[r²SCAN] sapphire (Al2O3), C incorporated on the Al sublattice, charge +3, C1 but nearly C3 symmetry, local vibrational mode: the 3rd highest of 3, mostly of atoms other than the defect's C: kinetic energy distribution (KED) fraction for the most strongly contributing of 3 O atoms located 1.30 Å from the defect C = 0.34, KE(O)/KE(mode) for O at 1.30 Å from defect C (2nd highest ratio of 3 such atoms) = 0.33, proportion of the vibrational mode's kinetic energy carried by an O neighbour 1.30 Å away from the C of the defect (3rd greatest share of 3 such neighbours) = 0.33
[RPBE//r²SCAN+rVV10] one-OH-one-H-per-dimer Si(100)-(2×1) with all OH on the same side of the row, etch step (*Si)2(*SiH)Si(OH) + HF(g) + HF(g) → (*Si)(*SiH)SiF(OH) + *SiH + HF(g) (HF breaking the Si-Si back bond, with a second HF as the proton's relay), 1.18 nm² surface cell (remark: r2SCAN+rVV10 missed its lab check on barriers): ΔE‡ relative to the adsorbed state = 1.72 eV, transition-state energy relative to the separated reactants = 0.96 eV, ETS − E_products(ads) = 1.32 eV
[PBEsol (partly with r²SCAN force constants) + T-matrix and Boltzmann transport] monoclinic HfO2, C incorporated on the O sublattice, 3-fold O site, q = +4, relaxed to an off-site C_i–V_O-like geometry, no phonon–carrier scattering, defect density 1e20 cm⁻³, isotropic average (remark: the same calculation in r2SCAN missed its lab check on dopants that give free carriers; the host's anharmonic force constants fit less well than usual): phonon thermal conductivity at 300 K with the defect's mass mismatch but unchanged force constants = 13.1 W/(m·K)
[ωB97X-D3(BJ)] intermediate in the gas-phase ligand-exchange reaction MoOCl4 + BH3 → MoH(O)Cl3 + BH2Cl, S = 0, new bonds formed and old bonds not yet broken: relative entropy at 298 K and 1 bar (vs. separated reactants) = -147.7 J/(mol K), Mo–B distance for the extra bond between the two reactants = 2.72 angstrom, Mayer bond order of the additional Mo–B bond between the two reactants = 0.22, net charge of the first reactant fragment from Hirshfeld population analysis = 0.18 e
[rev-vdW-DF2] the reaction CH3C(CH2)CH3* → CH3C(CH)CH3* + H* on Al-terminated γ-TiAl(110) (remark: this method missed its lab check): energy barrier for the surface reaction from the adsorbed initial state = 0.77 eV, transition-state energy relative to the gas-phase reactant = 0.25 eV
[GGA-PBEsol] S at the (3 -4 0)/(2 -11 10) Σ75 asymmetric GB (52.2°) of fcc Rh, minimum-energy arrangement found, solute density 3.69 atoms nm⁻² (remark: not checked against measurements): mean segregation energy per solute atom from the most favorable site in bulk Rh, negative if bound = -2.33 eV
[rev-vdW-DF2] Ir(CH2CHCH2)(CO) adsorbate on Ir(211): q_ads (Bader) = -0.04 e, work function change upon adsorption at one adsorbate per 1.09 nm² = -0.44 eV, highest harmonic wavenumber of the adsorbate = 3021 cm^-1
[GGA-PBEsol] polar Pca2₁ Hf0.5Zr0.5O2 containing Ca on 3.12% of cation sites together with compensating O-site vacancies on 1.56% of O sites, (111) layer biaxially strained by +3%, one Zr16Hf15CaO63 quasirandom cell, no configurational averaging (remark: not checked against measurements): direction-averaged clamped-strain static permittivity = 30.1, static dielectric constant perpendicular to the film plane at constant strain = 28.9, ε∞ (mean) = 5.24, κ along the long axis a (static, fixed strain) = 23.5, strain-clamped static dielectric constant εbb = 32.5, static k value along the polar c axis at fixed strain = 34.4
[r²SCAN-D4//PBE0-D3(BJ)] gas-phase reaction BF2(OH) → BF(OH) + F (remark: not checked against measurements): DH_298 (bond dissociation enthalpy) = 687.1 kJ mol⁻¹
[PBEsol + Landauer transport] L12 Al3Sc(111) / 4 atomic planes of W2N (fcc metal with ordered N in half of its octahedral holes)(001) / L12 Al3Sc(111) junction, listed from the bottom up, matched at 3:5:3 surface cells, strained by up to 3.1%, close-packed rows parallel, the two leads twinned (remark: the same calculation in r2SCAN missed its lab check on sharp joins of pure metals; an idealized interface): AR = 4.52 fΩ m², mean reflection coefficient for electrons = 71.1 %, Landauer–Büttiker conductance per unit area = 0.1572 ×10¹⁵ S/m²
[LDA] (001)-oriented anatase TiO2/HfO2 superlattice, cation planes per layer: 2 and 2 alternating, stress: 0, space group: P21/m, axes: ideal anatase cell, a ≤ b (remark: the same calculation in PBEsol on the r2SCAN+rVV10 structure missed its lab check): a-axis high-frequency permittivity ε∞ = 5.33, ion-clamped dielectric constant along b = 5.27, optical dielectric constant along the c axis = 4.94
[r²SCAN+rVV10 on rescaled rev-vdW-DF2 geometries] subsurface interstitial H under the stepped Mo(321) surface, 1.8 H atoms/nm², most stable site 2.15 to 4.3 Å deep (remark: the same calculation in rev-vdW-DF2 missed its lab check on pure metals): reaction energy ΔE for 1/2 H2(g) → absorbed H (ΔE < 0 exothermic) = 0.51 eV, E − E(H on surface) = 1.39 eV
[HSE06 on r²SCAN geometries] amorphous Ga-Zn mixed oxide with a molar Ga-to-Zn ratio of 1:5, O atom (bonded to 1 Ga and 3 Zn at 1.86 to 2.19 Å), quenched sample no. 1, free of defects (remark: such values missed their lab check; a learned potential made the glass): C_Q(¹⁷O) = -2.33 MHz
[ωB97X-D3(BJ)] gaseous IrO2(OH)2, name: dihydroxodioxoiridium: minimum Hirshfeld spin population on an OH ligand = -0.01, maximum integrated Hirshfeld spin density on one hydroxyl ligand = 0.00
[ωB97M-V/SMD//B3LYP-D4] Si(NHSiH3)(OSiH3)(OH)-NHSiH3 + HF2⁻ reaction in water (Si–N cleavage, silicon oxynitride cluster model), 3 additional explicit water molecules, 1 M etchant, associative mechanism (remark: this method missed its lab check; ωB97M-V's Si-N barriers are far below those from measured etch rates): gas-phase electronic contribution to the activation free energy at 25 °C = -103.3 kJ mol⁻¹, solvation part of ΔG_act (continuum model, T = 25 °C) = 72.7 kJ mol⁻¹, vibrational zero-point term in the activation Gibbs energy at T = 25 °C = 15.3 kJ mol⁻¹, thermal enthalpy term in the activation free energy at 25 °C = -1.9 kJ mol⁻¹, ΔG‡ − ΔH‡ at 25 °C (entropic term, −TΔS‡) = 60.2 kJ mol⁻¹
[HSE] beta-Ga2O3 (C2/m), Te on O's site, in its lowest form at each charge (remark: not checked against measurements): thermodynamic transition level ε(+2/0) relative to the valence band maximum at a hydrostatic volumetric strain of -1.5% = 2.241 eV, thermodynamic transition level ε(+2/0) relative to the valence band maximum at a hydrostatic volumetric strain of +1.5% = 2.156 eV, (+2/0) charge transition level above the VBM at +2% biaxial strain in the (001) plane = 2.022 eV, (+2/0) charge transition level above the VBM at -1% strain under uniaxial stress along [100] = 2.215 eV, (+2/0) charge transition level above the VBM at +1% strain under uniaxial stress along [100] = 2.172 eV
[ωB97M-V//ωB97X-D3(BJ)] electron-induced cleavage of a free BF3(OH2) molecule into neutral BF3, the H2O⁺ fragment ion and 2 outgoing electrons (remark: not checked against measurements): thermochemical threshold Eth(0 K) = 12.80 eV
[r²SCAN] TiSi2 (Cmcm), Si vacancy (remark: this method missed its lab check on diffusion in compounds): Em (∥ a) = 0.95 eV, total activation enthalpy of diffusion along [100], ΔHf + ΔHm, at stoichiometry and 300 °C = 1.85 eV, migration barrier along the a axis relative to the lowest metastable state on the path = 0.63 eV, migration barrier along b = 1.77 eV, Qb (formation plus migration), stoichiometric composition at 300 °C = 2.67 eV, migration barrier along c = 0.28 eV
[rev-vdW-DF2] subsurface interstitial F under the Si-terminated CoSi2(111) surface, the most weakly bound atom of an adsorbed layer of 10.1 F atoms/nm² (5 per cell), with the others left on the surface, most stable site up to 2.58 Å deep (remark: a whole plane shifted sideways, so it may depend on the slab's size; metastable, as a structure with a displaced host atom lies lower): lowest of the three F normal-mode frequencies in a rigid host = 177 cm^-1, middle of the three vibrational frequencies of F (host atoms fixed) = 307 cm^-1, highest of the three vibrational frequencies of F (host atoms fixed) = 466 cm^-1
[HSE06//r²SCAN+rVV10] hydroxylated wz-ZnO(0001) with a bridging OH density of 5.6 nm⁻², after 5.5 nm⁻² of the OH were replaced by F, 1.08 nm² surface cell (remark: the polar slab has an unscreened field): valence band edge of the slab, referenced to the vacuum level = -7.64 eV, CBM of the slab vs. vacuum = -4.71 eV
[GGA-PBEsol] tetragonal (P42/nmc) ZrO2 with Ta on 12.5% of the cation sites and compensating vacancies on 3.12% of the cation sites, stress-free, one quasi-random Zr27Ta4O64 cell (remark: the same calculation in r2SCAN+rVV10 missed its lab check): energy relative to the polar o-phase (Pca2_1) = 21.6 meV per formula unit
[optB86b-vdW on r²SCAN geometries] NbN (P-6m2), Mo migration by the interstitial mechanism (remark: not checked against measurements): diffusion barrier along [001] = 1.61 eV, activation energy for migration in three dimensions = 1.82 eV, solution energy at the highest saddle point, relative to bulk Mo = 13.31 eV
[HSE06 on r²SCAN geometries] low-density amorphous structure of InGaZnO4 at 4.75 grams per cubic centimetre, In atom (bonded to 4 O; to 5 O without the defect; 2.42 Å from the defect) at an O vacancy (charge +2; the missing O was bonded to 1 In, 1 Ga and 1 Zn; nearest metals In at 2.4 Å, Zn at 2.5 Å, Ga at 3.0 Å, Ga at 3.4 Å and Zn at 3.8 Å) (remark: such values missed their lab check, which had only other elements; a learned potential made the glass; includes a lasting rearrangement of the glass): quadrupole coupling constant C_Q of ¹¹⁵In = 415 MHz
[harmonic transition-state theory on optB88-vdW//rev-vdW-DF2] surface reaction HCOO_ads → CO2_ads + H_ads on single-crystal Cu(111) (remark: the same calculation in rev-vdW-DF2 missed its lab check on barriers): lg(k_fwd/s⁻¹) at 200 °C = 3.0, lg(k_fwd/s⁻¹) at 300 °C = 4.9, lg(k_fwd/s⁻¹) at 400 °C = 6.2, log10 of the site-normalized backward rate constant in s⁻¹ at unit coverages, 300 °C = 4.6